Crystal & Space group & Theory & Result \\
\hline
YWB4 & Pbam & DFT (r2SCAN) & mean Bader charge (Y) 1.77 e; mean Bader charge (W) 0.78 e; mean Bader charge (B) -0.64 e \\
C2H6Ag2N12 & C2/c & r2SCAN+rVV10 & mean Bader charge (Ag) 0.67 e; mean Bader charge (C) 1.49 e; mean Bader charge (N) -0.57 e; mean Bader charge (H) 0.42 e \\
monoclinic CsMoO2(NO3)3 & C2, No. 5 & DFT (r2SCAN) & mean Bader charge (Cs) 0.95 e; mean Bader charge (Mo) 2.73 e; mean Bader charge (N) 0.90 e; mean Bader charge (O) -0.58 e \\
tetragonal CaIn2Ge & P4/mmm, No. 123 & DFT (r2SCAN) & mean Bader charge (Ca) 1.31 e; mean Bader charge (In) -0.21 e; mean Bader charge (Ge) -0.89 e \\
trigonal BaCaAg2Zn2 & P-3m1, No. 164 & DFT (r2SCAN) & mean Bader charge (Ba) 1.24 e; mean Bader charge (Ca) 1.36 e; mean Bader charge (Ag) -0.93 e; mean Bader charge (Zn) -0.37 e \\
tetragonal Mo2CrB2 & P4/mbm, No. 127 & DFT (r2SCAN) & mean Bader charge (Mo) 0.66 e; mean Bader charge (Cr) 0.59 e; mean Bader charge (B) -0.96 e \\
tetragonal Sc2Ir5ZnSi2 & P4/mbm, No. 127 & DFT (r2SCAN) & mean Bader charge (Sc) 1.72 e; mean Bader charge (Ir) -1.35 e; mean Bader charge (Zn) 0.47 e; mean Bader charge (Si) 1.42 e \\
triclinic Ta2Nb4Mo & P-1, No. 2 & DFT (r2SCAN) & mean Bader charge (Ta) -0.01 e; mean Bader charge (Nb) 0.14 e; mean Bader charge (Mo) -0.56 e \\
orthorhombic Y6Sn5 & Ibam, No. 72 & DFT (r2SCAN) & mean Bader charge (Y) 1.54 e; mean Bader charge (Sn) -1.85 e \\
tetragonal TiNi12Zn3 & P4/mmm, No. 123 & DFT (r2SCAN) & mean Bader charge (Ti) 1.45 e; mean Bader charge (Ni) -0.20 e; mean Bader charge (Zn) 0.31 e \\
orthorhombic AgHgSF & Pmma, No. 51 & DFT (r2SCAN) & mean Bader charge (Ag) 0.56 e; mean Bader charge (Hg) 0.69 e; mean Bader charge (S) -0.47 e; mean Bader charge (F) -0.78 e \\
Ni3Mn2W(PO4)6 & P1 & r2SCAN+U & mean Bader charge (Ni) 1.51 e; mean Bader charge (Mn) 1.77 e; mean Bader charge (W) 3.29 e; mean Bader charge (P) 3.88 e; mean Bader charge (O) -1.45 e \\
rhombohedral BaBe2MnCl8 & R-3, No. 148 & r2SCAN+U & mean Bader charge (Ba) 1.69 e; mean Bader charge (Be) 1.72 e; mean Bader charge (Mn) 1.49 e; mean Bader charge (Cl) -0.83 e \\
monoclinic Y2Cu2Ga3 & C2/m, No. 12 & DFT (r2SCAN) & mean Bader charge (Y) 1.58 e; mean Bader charge (Cu) -0.78 e; mean Bader charge (Ga) -0.53 e \\
tetragonal Ca4ZrPd5 & P4/mmm, No. 123 & DFT (r2SCAN) & mean Bader charge (Ca) 1.33 e; mean Bader charge (Zr) 1.65 e; mean Bader charge (Pd) -1.40 e \\
La4PdGe & Pmmn & DFT (r2SCAN) & mean Bader charge (La) 0.90 e; mean Bader charge (Pd) -1.80 e; mean Bader charge (Ge) -1.80 e \\